[PET-OMat-S (machine-learned potential)] ZrTiZn in I4mm: incompressibility = 97 GPa
[r²SCAN+D3(BJ)] AlTe in R3m, #160, external pressure of 4 GPa (remark: doubtful): phonon thermal conductivity along the c-axis at 300 K = 5.294 W/m-K
[r²SCAN] La2AgAuIn2Ga4 in C2, +0.8% biaxial strain in the (001) plane: lowest Γ-point phonon frequency excluding acoustic modes (imaginary reported as negative) = 44.22 cm-1
[PET-OMat-S (machine-learned potential)] TiMo7 in P4/mmm, #123, (001) plane strained biaxially by -2%: average volume per atom = 15.4 Å³/atom
[HISS+SOC] TiSe in P-6m2, #187, using the TiS cell parameters (remark: without LO-TO splitting): highest optical phonon frequency at Γ = 377 cm-1
[MACE-MPA-0 (machine-learned potential)] akimotoite (MgSiO3), [11-20], [0001] shear strain component = +4.5%: elastic strain energy = 5.382 meV per atom, shear stress τ = 4.219 GPa
[DD-RSH-CAM+SOC] NaLaRuH6 in F-43m, #216: theoretical E_g^dir = 4.837 eV
[LDA] LaFeAl4Ge2 in R-3m, #166 (remark: doubtful: it includes the strain energy of another functional's geometry): formation enthalpy = -0.38 eV per atom
[r²SCAN] Ba2AuP in Fm-3m, #225, (111) plane strained biaxially by -0.75%: lowest Γ-point phonon frequency excluding acoustic modes (imaginary reported as negative) = 61.88 cm-1, mean clamped-ion dielectric constant = 14.77, zero-frequency electronic refractive index (directional average) = 3.843
[PBEsol] SnCd3STe3 in Pm: lowest Γ-point phonon frequency excluding acoustic modes (imaginary reported as negative) = 24.94 cm-1
[LDA] YVB4 in P6/mmm, #191: density of states within about 0.2 eV of the Fermi energy = 0.200 states/eV per atom
[DD-r²SCANH] Ca2VAsO7 in Cm, #8, under uniaxial strain of -0.5% in the [100] direction: theoretical E_g^dir = 7.084 eV
[PBEsol+DMFT] MnCo2Sn in Fm-3m, +3% biaxial strain in the (001) plane, other dimensions held: maximum PM-phase persistent d-shell moment = 3.651 Bohr magnetons, maximum instantaneous local moment of a d shell = 3.785 Bohr magnetons
[r²SCAN] La2MnO4 in I4/mmm, #139, external pressure of 16 GPa: magnetization M = 0.00 μB/atom
[HSE06] KHS in P2_1/m, #11: theoretical E_gap = 4.42 eV
[HSE06] TaIrCo in P63/mmc: lowest Γ-point phonon frequency excluding acoustic modes (imaginary reported as negative) = 116.0 cm-1
[PBEsol] CsBaGaCl6 in P312: formation enthalpy = -1.82 eV per atom
[GAM] CuSi in Immm, #71, external pressure of 10 GPa (remark: doubtful): average v_F = 8.060 10⁵ m/s
[LDA] Mo3WSSe7 in Pm, #6 (remark: doubtful: it includes the strain energy of another functional's geometry): formation enthalpy = -0.73 eV per atom
[r²SCAN+SOC] BaPdZn2Ga in Imm2, at 2 GPa: density of states within about 0.2 eV of the Fermi energy = 0.444 states/eV per atom
[r²SCAN] Pt3Ni2Au in P4/mmm, #123, external pressure of 7.5 GPa: magnetization M = 0.47 μB/atom
[optB88-vdW] Ga2AlN2P in Imm2, #44: theoretical E_g^dir = 0.359 eV
[PBEsol+DMFT] PdNiGe in P4/nmm: maximum PM-phase persistent d-shell moment = 0.019 Bohr magnetons, maximum instantaneous local moment of a d shell = 0.971 Bohr magnetons, quasiparticle mass enhancement 1/Z = 1.135
[r²SCAN] GaAl2BN4 in I-42m, #121: lowest Γ-point phonon frequency excluding acoustic modes (imaginary reported as negative) = 272.4 cm-1, direction-averaged lattice contribution to the thermal conductivity at 300 K = 78.46 W/m-K, basal-plane (⊥ c) lattice thermal conductivity at T = 300 K = 83.56 W/m-K, Tr(κ_L)/3 at 300 K with zero isotopic mass variance = 82.10 W/m-K